First-principles data

With r2SCAN+rVV10, we obtain for FrK2Cu3P2 in #166 an atomic volume of 24.4 Å3/atom.
Calculations on NaAg5Cl6 in #12 with r2SCAN meta-GGA yield an atomic volume of 21.4 Å3/atom.
With r2SCAN meta-GGA, we obtain for Fe2NiAl4 in #139 an atomic volume of 13.5 Å3/atom.
With r2SCAN meta-GGA, we obtain for Rh3In in #194 an atomic volume of 15.1 Å3/atom.